{"formula": "Li2CoO3", "sg": "Fddd", "xc": "r²SCAN+U", "volume [Å³/atom]": 7.9}
{"formula": "YRu2Si2", "sg": "I4/mmm", "xc": "r²SCAN+rVV10", "volume [Å³/atom]": 16.4}
{"formula": "ZnInAlS3", "sg": "R3m", "xc": "DFT-r2SCAN", "volume [Å³/atom]": 20.3}
{"formula": "Be3Al3C3N", "sg": "R3m", "xc": "DFT-r2SCAN", "volume [Å³/atom]": 9.2}
{"formula": "Pt2HgBi", "sg": "P-6m2", "xc": "DFT-r2SCAN", "volume [Å³/atom]": 21.6}
{"formula": "Zr6CuBi2", "sg": "P-62m", "xc": "DFT-r2SCAN", "volume [Å³/atom]": 22.4}
{"formula": "Ba4RhBi", "sg": "R-3m", "xc": "r²SCAN+rVV10", "volume [Å³/atom]": 41.8}
{"formula": "Li2In5", "sg": "P4/mmm", "xc": "DFT-r2SCAN", "volume [Å³/atom]": 23.0}
{"formula": "LiNbTeO6", "sg": "P3", "xc": "vdW-DF-cx", "volume [Å³/atom]": 12.4}
{"formula": "BaIr2BP", "sg": "P4/mmm", "xc": "DFT-r2SCAN", "volume [Å³/atom]": 18.8}
{"formula": "KNbWO6", "sg": "Cm", "xc": "DFT-r2SCAN", "volume [Å³/atom]": 14.1}
{"formula": "Hg2I2ClF", "sg": "Cm", "xc": "r²SCAN+rVV10", "volume [Å³/atom]": 30.9}
{"formula": "Sr2MgCd2", "sg": "C2/m", "xc": "DFT-r2SCAN", "volume [Å³/atom]": 33.6}
{"formula": "NaCaTi2VSiO10", "sg": "P21", "xc": "DFT-r2SCAN", "volume [Å³/atom]": 11.9}
{"formula": "LaCdZn", "sg": "P-6m2", "xc": "DFT-PBEsol", "volume [Å³/atom]": 23.5}
{"formula": "Li2HgCd", "sg": "Fm-3m", "xc": "DFT-r2SCAN", "volume [Å³/atom]": 17.7}
{"formula": "Na10Ba2O7", "sg": "P-3m1", "xc": "r²SCAN+rVV10", "volume [Å³/atom]": 15.2}
{"formula": "AgInGeSe4", "sg": "I-4", "xc": "r²SCAN+rVV10", "volume [Å³/atom]": 26.0}
{"formula": "Sc2AlSi2", "sg": "P4/mbm", "xc": "DFT-r2SCAN", "volume [Å³/atom]": 17.3}
{"formula": "Ni3InAs", "sg": "P-6m2", "xc": "DFT-r2SCAN", "volume [Å³/atom]": 14.1}
{"formula": "NaSrAu2Sb2", "sg": "P-3m1", "xc": "r²SCAN+rVV10", "volume [Å³/atom]": 26.7}
{"formula": "Ti2SiAs3", "sg": "P-4m2", "xc": "DFT-PBE", "volume [Å³/atom]": 16.4}
{"formula": "CdZnP2S6", "sg": "C2", "xc": "r²SCAN+rVV10", "volume [Å³/atom]": 20.8}
{"formula": "Rb6(TeO3)TeF2", "sg": "Cm", "xc": "DFT-r2SCAN", "volume [Å³/atom]": 26.9}